Compound, Space group, Case, Method, Remark, Result
NaCuCdSiSe4, I-4, -, r2SCAN+rVV10, -, volume per atom 24 Å3/atom
Ni2Cu5Sn6Bi2, P-3m1, -, r2SCAN meta-GGA, -, total magnetic moment per atom 0.0 μ_B/atom
In8As7NS32(111) surface, P-4, -, r2SCAN+rVV10, may be polar, surface energy per unit area 0.4 J m⁻²
sodium beryllium antimonide (NaBeSb), P6_3/mmc, "(0001)-oriented surface, alternative termination", r2SCAN+rVV10, may be polar, surface energy per unit area 0.9 J m⁻²